Calculated properties

amorphous Si2N2O with 1.7 NH2, 3.4 OH and 3.4 NH per nm², after adsorbing 6.8 HF per nm², 1.18 nm² cell by r2SCAN+rVV10 (remark: a rebuilt layer, which a real surface needn't reach; one patch of a glass that a learned potential made; the starting surface has a lower form) => E_HOMO of the slab's top half (vs. vacuum level) -6.03 eV, LUMO level of the upper half of the slab relative to vacuum -1.11 eV
amorphous In-Zn oxide (In:Zn = 1:5), Zn atom (bonded to 4 O; 3.74 Å from the defect) at interstitial H (charge +1; as a hydroxyl; nearest metals Zn at 2.3 Å, Zn at 2.4 Å, Zn at 2.5 Å, Zn at 2.6 Å and Zn at 3.1 Å) by r²SCAN (remark: such values missed their lab check; a learned potential made the glass) => zinc-67 quadrupolar coupling C_Q 15.5 MHz, η_Q 0.64
an O vacancy in amorphous Sn-Zn oxide (Sn:Zn = 2:1), mean over sites by HSE06 (relaxed in HSE06) (remark: a learned potential made the glass; not checked against measurements; the RPA puts such levels lower in energy; some of its traps are shallow in r2SCAN, and may ionise in a larger cell) => (+2/0) level's depth below the conduction band minimum -0.37 eV, E_C − ε(+2/0) after any downhill hop in each charge state -0.56 eV, trap depth of ε(+2/0) below the CBM, no hop between the two charge states -0.08 eV
diffusion of the interstitial B along the coincidence interface of tetragonal WSi2(110) with Ti-terminated TiN(111), matched at 4:9 surface cells, rotated by 0.2°, TiN strained by 1.2% and 0.4% by RPBE (remark: the same calculation in r2SCAN missed its lab check; an idealized interface) => ΔE_m ([-111]) 2.32 eV, migration energy in the plane, orthogonal to [-111] 2.32 eV, excess migration barrier over bulk for the easiest direction 0.93 eV, migration barrier in the easiest direction minus the bulk's, plus the segregation energy -1.18 eV
(2×2) phase of fcc-site O on Ir(111) at 1/4 ML coverage, C atom (bonded to 2 C and 2 Co) of intact adsorbed dicobalt hexacarbonyl tert-butylacetylene, coverage 0.98 per nm² by RPBE ΔSCF on r2SCAN+rVV10 geometries (remark: not checked against measurements; at best metastable, as a reacted form is lower) => core-level C 1s binding-energy shift (relative to C bonded to 2 C and 2 Co in gaseous CCTBA, after adding the adsorbate-free surface's work function) -1.04 eV
a-HfO2 (6.7 OH/nm²), Nb atom (bonded to 5 Cl, and to O of the surface) of intact adsorbed NbCl5, coverage 0.84 per nm² by PBEsol ΔSCF on r2SCAN+rVV10 geometries (remark: its lab check passed, but had no case like this; one small patch, and a learned potential made the glass; its calibration, in a metal, may not carry over; a bond of the surface opens; less sure, as electrons probably drifted into a level that the hole pulls down; less sure for a transition metal in a compound) => Nb 3d5/2 core ionization energy (relative to the vacuum level of the surface with no adsorbate, calibrated using one experimental peak) 211.43 eV
amorphous In-Zn oxide (In:Zn = 1:2), O atom (neighbours Zn at 2.02 Å (which has 5 O), Zn at 2.06 Å (4 O), In at 2.38 Å (6 O), In at 2.41 Å (6 O), In at 2.42 Å (6 O)), defect-free, quenched sample 4, 1 eV broadening, energy scale calibrated to ZnO's measured peak by LAK with a full core hole on r2SCAN geometries (remark: such values missed their lab check; a learned potential made the glass) => O K-edge absorption threshold (taken at a cross-section of 0.25 Mb) 531.63 eV, centre of gravity of the oxygen K-edge X-ray absorption spectrum over 528–548 eV 537.85 eV, energy position of peak 1 of 2 in the O K-edge X-ray absorption near-edge structure 533.8 eV, energy position of oxygen K-edge XANES peak 2 of 2 537.8 eV
WOF4 adsorbed on Si-terminated tetragonal WSi2(112) precovered with 18.5 W per nm², 1.24 nm² cell by rev-vdW-DF2 (remark: an adsorbed state may be short-lived; it may split as it lands; the layer is metastable) => shortest W_ads–W_surf distance 2.76 Å, shortest F–W bond length between adsorbate and surface 1.96 Å, shortest O–W bond length between adsorbate and surface 1.95 Å, largest W-F bond length inside the adsorbate 2.31 Å, adsorbate W–O bond length 1.84 Å
gaseous TaCl4(hfac), name: tetrachloro(hexafluoroacetylacetonato)tantalum by G0W0@ωB97X-D3(BJ)//ωB97X-D3(BJ) (remark: not checked against measurements) => electron binding energy of occupied level 1, numbered downward from the highest with degenerate levels taken together 10.7 eV, electron binding energy of occupied level 2, numbered downward from the highest with degenerate levels taken together 11.5 eV, electron binding energy of occupied level 3, numbered downward from the highest with degenerate levels taken together 11.7 eV, electron binding energy of occupied level 4, numbered downward from the highest with degenerate levels taken together 12.1 eV, electron binding energy of occupied level 5, numbered downward from the highest with degenerate levels taken together 12.2 eV, electron binding energy of occupied level 6, numbered downward from the highest with degenerate levels taken together 12.7 eV
bare anatase TiO2(101), O atom (bonded to C, and to Ti of the surface) of intact adsorbed CF3COOH, coverage 0.86 per nm² by PBEsol ΔSCF on r2SCAN+rVV10 geometries (remark: not checked against measurements) => chemical shift ΔE_b of the oxygen 1s binding energy relative to oxygen bonded to carbon in CF3COOH vapour -1.28 eV
bare Co(0001), O atom (in C11H10Co2O5; bonded to C; O-C 1.14 Å) of the adsorbed product of the step CCTBA → CO* + C11H10Co2O5* (CCTBA dissociates at its Co-C bond), coverage 1.19 per nm² by r2SCAN on r2SCAN+rVV10 geometries (remark: the product may have lower forms) => Bader charge on O in the ground state -1.13 e
2D SnSe (monolayer, SnS prototype), at +4% strain along the zigzag axis with the other axis held, in a form that is relaxed from a start with the two planes slid opposite ways, and the metals close together between the chalcogens, on the polar form's lattice by LDA (remark: not checked against measurements; the polar form is unstable) => energy relative to the polar phase 397.25 meV per 4-atom cell
3C-SiC:Mn (F-43m, [Mn] = 1.5×10²¹ cm⁻³, 3.12% of Si sites), periodic array of neutral dopants, at the undoped r2SCAN lattice, no spin-orbit coupling by HSE06 on r2SCAN geometries (remark: not checked against measurements) => majority-spin VB edge shift (doped − undoped), lowest split level -0.188 eV, majority-spin spectral weight of the lowest VBM sublevel 81 %, energy of the second-lowest majority-spin VBM-derived level relative to the undoped VBM 1.693 eV, spectral weight of the second-lowest-energy component of the split valence band maximum in the majority-spin channel 11 %
bilayer of GaSe-type In2SSe (S-In-In-Se from the bottom) on InSe sliding from AbbA BaaB to AbbA CbbC stacking, sites lettered from the bottom, anions in capitals, strained to a common lattice by optB86b-vdW (remark: not checked against measurements) => lattice parameter a 3.982 Å, shift in the vacuum electrostatic potential step, Δ(V_above − V_below) 17.7 mV, switchable 2D polarisation (half the magnitude of the change in vertical dipole per unit area) 0.078 pC/m
gaseous As(CF3), name: (trifluoromethyl)arsenic by binary-encounter-Bethe (BEB) theory on G0W0 levels//ωB97X-D3(BJ) (remark: not checked against measurements) => Maxwellian electron-impact ionization rate coefficient at T_e = 2 eV 1.7e-16 m³/s, Maxwellian electron-impact ionization rate coefficient at T_e = 3 eV 1.4e-15 m³/s, Maxwellian electron-impact ionization rate coefficient at T_e = 5 eV 9.2e-15 m³/s, Maxwellian electron-impact ionization rate coefficient at T_e = 10 eV 5.1e-14 m³/s
a-In–Ga–Zn–O with cation ratio In:Ga:Zn = 4:1:1, In atom (bonded to 5 O; to 6 O without the defect; 2.59 Å from the defect) at an O vacancy (charge 0; the missing O was bonded to 2 In, 1 Ga and 1 Zn; nearest metals Zn at 1.7 Å, Ga at 2.0 Å, In at 2.4 Å, In at 2.6 Å and Ga at 3.2 Å) by r²SCAN (remark: such values missed their lab check, which had only other elements; a learned potential made the glass; the sign means little, as η is near 1) => C_Q (e²qQ/h) of ¹¹⁵In 250 MHz, η_Q 0.95
the gas-phase ion-pair formation e⁻ + LaCp2(SH) → LaCp2⁺ + SH⁻ + e⁻ by PBE0-D3(BJ)//ωB97X-D3(BJ) (remark: not checked against measurements) => minimum energy thermochemically required for the reaction at 0 K 6.40 eV
a Ge dangling bond (backed by three Ge) near the interface of GeO2 on Ge(001), 1.5 Å into the Ge from interface 2, total charge 0, reaction: Ge• + HCl → Ge-Cl + H by LC-ωPBE (remark: one path at one site in one model; an end point may not be fully relaxed; not checked against measurements) => total-energy change from separated reactants to separated products 1.68 eV
polar orthorhombic (Pca21) ZrO2 with Ti on 12.5% of the cation sites, (001) film at -2% biaxial strain, one quasi-random Zr28Ti4O64 cell, lowest unconstrained path found for polarization reversal in 32 formula units by r2SCAN+rVV10 => volume per cation site (TS) 32.48 Å³, calculated VBM–CBM gap (at the transition state) 3.4 eV
indium gallium oxide (amorphous, 3 In per 1 Ga), O atom (bonded to 3 In and 1 Ga; 3.63 Å from the defect) at an O vacancy (charge 0; the missing O was bonded to 2 In and 2 Ga; nearest metals Ga at 1.5 Å, Ga at 1.7 Å, In at 2.5 Å, In at 2.7 Å and In at 3.6 Å) by HSE06 on r2SCAN geometries (remark: such values missed their lab check; a learned potential made the glass) => C_Q(¹⁷O) -1.62 MHz
Ru2Al3 [#139], gallium diffusion via vacancies, on Ru's site, paired with a vacancy of Ru by RPBE on r2SCAN geometries (remark: the same calculation in r2SCAN missed its lab check; an upper bound) => activation energy for diffusion with a frozen-in vacancy concentration 2.67 eV
monoclinic ZrO2 [#14], substitutional scandium on the zirconium site adjacent to an interstitial hydrogen atom, charge +1, spin 1/2, about C1 symmetry, nucleus: Sc with 7 O at 2.11 to 2.27 Å and 1 H at 2.28 Å, part of the defect, 2.27 Å from the atom with the most spin by r2SCAN on HSE06 geometries (remark: not checked against measurements; a lower, rearranged state exists) => C_Q(⁴⁵Sc) 9.58 MHz
amorphous Ga-Zn oxide (Ga:Zn = 1:1), O atom (bonded to 3 Ga at 1.89 to 1.91 Å), defect-free, quenched sample 5 by HSE06 on r2SCAN geometries (remark: such values missed their lab check; a learned potential made the glass) => C_Q(¹⁷O) 5.40 MHz
wurtzite AlN [P63mc], Sc on Al's site next to a vacancy of Al, net spin 2 μB at charge +1 and 3 μB at charge 0, in a metastable form at charge 0 by HISS (remark: the spin is unsure; may be a broken-symmetry spin state; the pair isn't bound at some charges; such values missed their lab check) => lattice relaxation energy in charge state +1, starting from the relaxed structure of charge state 0 0.79 eV, S_HR in charge state +1, from the geometry of charge state 0 15, 1D effective phonon energy ħΩ, charge +1, +1/0 CCD 44 meV, lattice relaxation energy in charge state 0, starting from the relaxed structure of charge state +1 0.61 eV, S_HR in charge state 0, from the geometry of charge state +1 11, 1D effective phonon energy ħΩ, charge 0, +1/0 CCD 43 meV